DFT results

Crystal & Space group & System & Theory & Result \\
\hline
2H-tin disulfide & - & uniaxial strain ∥ [1-100]: +1%, transverse dimensions constant & PBE+D3(BJ) & lowest q = 0 optical phonon frequency ν$_{opt}$ (minus sign if imaginary) 194.8 cm-1 \\
cubic dicalcium germanide & - & +1.5% isotropic strain within the (001) plane & DFT-PBE & lowest q = 0 optical phonon frequency ν$_{opt}$ (minus sign if imaginary) 147.0 cm-1 \\
LaRu2Ge2 & I4/mmm & -2% biaxial strain in the (110) plane & DFT-PBEsol & lowest q = 0 optical phonon frequency ν$_{opt}$ (minus sign if imaginary) 110.0 cm-1 \\
zirconium germanate & P-4m2 & - & MACE-MPA-0 (machine-learned potential) & lowest q = 0 optical phonon frequency ν$_{opt}$ (minus sign if imaginary) -69.07 cm-1 \\
TiAsCl & P3m1 & +1% isotropic strain within the (0001) plane & PBE+D3(BJ) & lowest q = 0 optical phonon frequency ν$_{opt}$ (minus sign if imaginary) 139.0 cm-1 \\
TiThB$_{4}$ & Cmmm & at the lattice parameters of ThVB$_{4}$ & DFT-PBEsol & lowest q = 0 optical phonon frequency ν$_{opt}$ (minus sign if imaginary) 136.6 cm-1 \\
TiSi$_{2}$O$_{6}$ & C2 & +0.75% isotropic strain within the (001) plane & PET-MAD-S 1.6 (machine-learned potential) & lowest q = 0 optical phonon frequency ν$_{opt}$ (minus sign if imaginary) 74.86 cm-1 \\
KLaTi2O6 & P4/mmm & +1.2% biaxial strain in the (001) plane & DFT-PBEsol & lowest q = 0 optical phonon frequency ν$_{opt}$ (minus sign if imaginary) -125.0 cm-1; mean clamped-ion dielectric constant 6.495; directionally averaged long-wavelength refractive index 2.549 \\
wurtzite indium antimonide & - & - & DFT-PBEsol & lowest q = 0 optical phonon frequency ν$_{opt}$ (minus sign if imaginary) 26.02 cm-1 \\
HfTa$_{2}$Si$_{6}$ & C222 & - & PET-OMAD-S (machine-learned potential) & lowest q = 0 optical phonon frequency ν$_{opt}$ (minus sign if imaginary) 102.6 cm-1 \\
platinum disulfide & P-3m1 & - & DFT (LDA) & lowest q = 0 optical phonon frequency ν$_{opt}$ (minus sign if imaginary) 294.3 cm-1 \\
Ir4SiGe3 & Cm & - & MACE-MPA-0 (machine-learned potential) & lowest q = 0 optical phonon frequency ν$_{opt}$ (minus sign if imaginary) 45.49 cm-1 \\